Computed values

Task: estimate the PBEsol result for TiNiSi$_2$ (space group P4/mmm) (+3% biaxial strain parallel to (001)) (remark: without LO-TO splitting).
Answer: top optical phonon 396 cm⁻¹